Calculated properties

crystal  space group  case  functional  remark  result
Si1 Ti1  Cmmm, #65  neutral vacancy on the silicon sublattice (V_Si), biaxially strained by +0.8% in the (010) plane, cell of 32 atoms  PBEsol  -  DOS within ~0.4 eV of EF 0.665 states/eV per atom
dyscrasite (Ag3Sb)  Pmm2, #25  magnesium substituting for silver (Mg_Ag) (site 3 of 3), 16.7% Mg doping  r²SCAN  -  DOS within ~0.4 eV of EF 0.285 states/eV per atom
Si1 Ta2  I4/mcm, #140  hafnium substituting for tantalum (Hf_Ta), 25% Hf doping  PBE  -  DOS within ~0.4 eV of EF 0.558 states/eV per atom
SrSc2HfGe2  I4mm  -  r²SCAN  doubtful: the average over energy may be far from the value at the Fermi level itself, and can even change the other way  DOS within ~0.4 eV of EF 0.922 states/eV per atom
C3 W2 Zr2  R3m, #160  neutral vacancy on the tungsten sublattice (V_W) (site 1 of 2), 28 atoms per supercell  PBEsol  -  DOS within ~0.4 eV of EF 0.357 states/eV per atom
NaCuAs  P63/mmc  neutral Cu vacancy, 24-atom cell  LDA  doubtful  DOS within ~0.4 eV of EF 0.583 states/eV per atom
Pd1 Se1 Te1  P3m1, #156  -  r²SCAN  -  DOS within ~0.4 eV of EF 0.400 states/eV per atom
Co8 Nb3 Ta1  R3m, #160  iron substituting for cobalt (Fe_Co) (site 1 of 4), 12.5% Fe doping  PBE  -  DOS within ~0.4 eV of EF 1.438 states/eV per atom; spin polarisation of the electronic states near the Fermi level -7.16 %; total spin moment per cell 2.636 μ_B; largest on-site spin moment 1.366 μ_B
La3AlC  Pm-3m  Sb substituting for Al, 1 in 8  PBEsol  -  DOS within ~0.4 eV of EF 0.729 states/eV per atom
Ag  -  -  PBE+D3  doubtful: the k-mesh, or the interpolation on it, may be too coarse  DOS within ~0.4 eV of EF 0.314 states/eV per atom
Li1 Ni1 O7 P2  C2, #5  neutral vacancy on the oxygen sublattice (V_O) (site 2 of 4), 33 atoms per supercell  PBEsol  -  DOS within ~0.4 eV of EF 0.389 states/eV per atom; spin polarisation of the electronic states near the Fermi level -48.70 %; total spin moment per cell 4.668 μ_B; largest on-site spin moment 1.668 μ_B
S3 Te1 Zr2  P3m1, #156  with +3% equibiaxial strain parallel to (0001) in the ordered crystal's frame  SCAN  -  DOS within ~0.4 eV of EF 0.375 states/eV per atom
S3 Sn2 Te1  Ima2, #46  -  PBEsol  -  DOS within ~0.4 eV of EF 0.209 states/eV per atom
α-Ti  P63/mmc  Zr substituting for Ti, 1 in 36  PBEsol  -  DOS within ~0.4 eV of EF 1.216 states/eV per atom
TaW2NbC3  Cm  -  PBE  -  DOS within ~0.4 eV of EF 0.392 states/eV per atom; energy of mixing ΔE_mix (reference states: Ta3NbC3 and W3NbC3, both in space group R3m) 9.968 meV/atom
C3 Ta2 V1  C2/m, #12  -  rev-vdW-DF2  -  DOS within ~0.4 eV of EF 0.450 states/eV per atom
shandite-type Ni3Pb2Se2  -  -  PBE  doubtful  DOS within ~0.4 eV of EF 0.498 states/eV per atom
rock-salt NbC  Fm-3m, #225  nitrogen substituting for carbon (N_C), 3.7% N doping  PBEsol  -  DOS within ~0.4 eV of EF 0.364 states/eV per atom
C1 N2 Nb3  P-6m2, #187  neutral vacancy on the niobium sublattice (V_Nb) (next to 6 N), 24 atoms per supercell  rev-vdW-DF2  -  DOS within ~0.4 eV of EF 0.374 states/eV per atom
Bi2 Mo3 Zr3  R32, #155  -  PBE  -  DOS within ~0.4 eV of EF 0.753 states/eV per atom
Ta2ZrN3  P-6m2  -  PBE  -  DOS within ~0.4 eV of EF 0.369 states/eV per atom
Co6 Cu1 Rh1 Ta4  Cm, #8  -  PBEsol  -  DOS within ~0.4 eV of EF 1.273 states/eV per atom; spin polarisation of the electronic states near the Fermi level -8.01 %; largest on-site spin moment 0.883 μ_B
pyrite-type PdSb2  -  neutral antimony self-interstitial (Sb_i), 24 atoms per supercell  PBEsol  -  DOS within ~0.4 eV of EF 0.397 states/eV per atom
Mo2 N5 Ti2 Zr1  C2/m, #12  -  r2SCAN+SOC  -  DOS within ~0.4 eV of EF 0.414 states/eV per atom
cubic ReO3  Pm-3m, #221  tantalum substituting for rhenium (Ta_Re), 12.5% Ta doping  rSCAN  -  DOS within ~0.4 eV of EF 0.237 states/eV per atom
Hf1 S8 Sn1 W2  Pmm2, #25  -  LDA  -  DOS within ~0.4 eV of EF 0.426 states/eV per atom
orthorhombic Ag3Sn  -  neutral tin-on-silver antisite defect (Sn_Ag) (site 1 of 2), 32 atoms per supercell  PBE  -  DOS within ~0.4 eV of EF 0.306 states/eV per atom
Ti1 Y1 Zr2  P3m1, #156  lutetium substituting for zirconium (Lu_Zr) (site 2 of 6), 16.7% Lu doping  revPBE  -  DOS within ~0.4 eV of EF 1.330 states/eV per atom
Ti4AlN5  R-3m  -  r²SCAN  -  DOS within ~0.4 eV of EF 0.312 states/eV per atom
C2 Nb1 Ta1  P4/mmm, #123  titanium substituting for tantalum (Ti_Ta), 12.5% Ti doping  PBE  -  DOS within ~0.4 eV of EF 0.335 states/eV per atom
C1 N1 Nb2  Pm, #6  boron substituting for carbon (B_C) (site 1 of 4), 12.5% B doping  r²SCAN  -  DOS within ~0.4 eV of EF 0.336 states/eV per atom
Na1 Sn5  P-42_1m, #113  tungsten substituting for sodium (W_Na), substituted fraction x = 1/4  LDA  -  DOS within ~0.4 eV of EF 0.400 states/eV per atom